r²SCAN+rVV10 gives C5H4ClNO2 (P21/c) a hole eff. mass (3° from a) of 7.2 m₀ and a mh* along b of 9.1 m₀.

r²SCAN+rVV10 gives CsLuP2S6 (P-1) a hole eff. mass (12° from a) of 1.5 m₀, a hole mass 19° off the ab-plane normal of 2.8 m₀ and a mh* (16° from b) of 8.6 m₀.

DFT-r2SCAN predicts that Rb2BaCr2O8 (R-3m) has a hole effective mass mh* in the (001) plane of 3.1 m₀.

r²SCAN+rVV10 gives Fr4KCl5 (Immm) a mh* along b of 3.2 m₀, an effective hole mass parallel to a of 7.8 m₀ and a hole effective mass along c of 38 m₀.

r²SCAN+rVV10 gives Tl2Zr2SnSe6 (C2/m) a mh at 2° to the (100) plane normal of 0.35 m₀, a mh* along b of 0.70 m₀ and a hole effective mass mh* at 2° from [001] of 0.80 m₀.

DFT-r2SCAN gives Cs2NaGa3F12 (R-3m) a hole effective mass mh* in the (001) plane of 20 m₀ and a hole effective mass along c of 5.6 m₀.

r²SCAN+rVV10 predicts that K2Cu2PdCl6 (C2/m) has a hole eff. mass (13° from a) of 4.2 m₀, a mh* along b of 10 m₀ and a hole mass 13° off the ab-plane normal of 13 m₀.

r²SCAN+U+rVV10 predicts that Mn2BrF3 (P-3m1) has a hole effective mass mh* in the (001) plane of 3.5 m₀ and a hole effective mass along c of 4.6 m₀.

r²SCAN+rVV10 gives Ba5P3H (P63/mcm) a hole effective mass mh* in the (001) plane of 0.51 m₀ and a hole effective mass along c of 0.23 m₀.

r²SCAN+rVV10 predicts that RbBaAsSe4 (P21/m) has a mh* along b of 0.27 m₀, a hole eff. mass (9° from a) of 5.8 m₀ and a hole mass 9° off the ab-plane normal of 12 m₀.

r²SCAN+rVV10 gives Rb2NiSb2 (Cmcm) a hole effective mass along c of 2.2 m₀.

r²SCAN+rVV10 predicts that C26H32F2S2 (P-1) has an effective hole mass parallel to a of 4.3 m₀.

r²SCAN+rVV10 predicts that CaSn3Cl8 (R-3m) has a hole effective mass mh* in the (001) plane of 1.6 m₀ and a hole effective mass along c of 3.1 m₀.

r²SCAN+rVV10 gives C17H18N2OS (P-1) a hole mass mh at 6 degrees from [110] of 14 m₀.

DFT-r2SCAN gives glaserite-type Rb3Lu(PO4)2 a hole effective mass mh* in the (001) plane of 8.8 m₀ and a hole effective mass along c of 3.1 m₀.

r²SCAN+U predicts that Cs2LiCoO4 (Fddd) has a mh* along b of 9.7 m₀ and an effective hole mass parallel to a of 16 m₀.

DFT-r2SCAN gives M'-type LuTaO4 a hole eff. mass (32° from a) of 2.2 m₀, a mh* along b of 2.3 m₀ and a hole mass 32° off the ab-plane normal of 4.8 m₀.

DFT-r2SCAN predicts that AcGaNpO6 (P312) has a hole effective mass along c of 17 m₀.

r²SCAN+U gives LiCuNiF6 (P42nm) a hole effective mass mh* in the (001) plane of 18 m₀ and a hole effective mass along c of 39 m₀.

DFT-r2SCAN predicts that Ca3Sc2(SeO3)6 (R-3c) has a hole effective mass mh* in the (001) plane of 34 m₀ and a hole effective mass along c of 12 m₀.

r²SCAN+rVV10 gives RbKMg2As2 (P4mm) a hole effective mass mh* in the (001) plane of 0.56 m₀ and a hole effective mass along c of 6.8 m₀.

r²SCAN+rVV10 gives CaCd2Br6 (C2/m) a hole mass mh at 24 degrees from [10−1] of 1.1 m₀, a hole mass mh at 17 degrees from [101] of 2.1 m₀ and a mh* along b of 2.5 m₀.

DFT-r2SCAN gives Cs2GaP3O10 (P21/c) a hole mass 4° off the ab-plane normal of 8.9 m₀, a hole eff. mass (4° from a) of 15 m₀ and a mh* along b of 26 m₀.

r²SCAN+rVV10 gives CuMgCl4 (P21/c) a mh* along b of 1.4 m₀ and a hole eff. mass (5° from a) of 8.0 m₀.